Calculated properties

Calculations on Cr at the (21-31) twin boundary in hcp Ru (substituting for Ru 1.4 Å from the boundary plane, one solute atom per 0.93 nm²) with r²SCAN (remark: this method missed its lab check) yield an energy change on moving the solute from a substitutional site in bulk Ru to the segregation site of -0.13 eV. With r²SCAN+rVV10, we obtain for the etch step HF(g) → F (on 1 Al) + H (on 1 O), with the surface's O-Al and O-Al parted (HF splitting its H-F bond, starting over Al and O) on amorphous Al2O3 with 7.2 F per nm² (1.11 nm² cell) (remark: one patch of a glass that a learned potential made; the surface is metastable, as it has a lower form) a ZPE correction to Ea (adsorbed state → TS) of -0.05 eV, a zero-point energy correction to the TS energy with respect to the isolated reactants of 0.03 eV, a zero-point energy correction to the adsorption energy prior to reaction of 0.08 eV and a zero-point energy correction to the reaction energy relative to the separated reactants of 0.09 eV. With DD-PBE0 on HSE06 geometries, we obtain for gold incorporated on the gallium sublattice (Au_Ga) in ZB GaAs (charge +1, spin 3/2, about C3v symmetry, nucleus: Au with 4 As at 2.51 to 2.53 Å, part of the defect and with the most spin) (remark: transition-metal guests' couplings missed their lab check; the ground state is unsure; the orbital term is left out, and may be large) an isotropic part of the ¹⁹⁷Au hyperfine tensor of -31.8 MHz and a ¹⁹⁷Au anisotropic hyperfine coupling b (A∥ = a + 2b) of 1.17 MHz. With r²SCAN, we obtain for a Zn atom (bonded to 4 O; to 5 O without the defect; 2.07 Å from the defect) at an O vacancy with one H 3.4 Å away (charge -1; as H on metal; the missing O was bonded to 1 Ga and 2 Zn; the metals nearest to the vacant site are Zn at 1.6 Å, Zn at 1.7 Å, Zn at 2.1 Å, Zn at 2.2 Å and Zn at 3.3 Å) in amorphous In-Ga-Zn oxide (In:Ga:Zn = 1:1:4) (remark: such values missed their lab check; a learned potential made the glass; it may ionize in a larger cell; metals trap two of the electrons, and in HSE06 such forms are almost never as stable as charge +1; includes a lasting rearrangement of the glass) a C_Q(⁶⁷Zn) of 33.3 MHz and an EFG asymmetry parameter η of 0.63.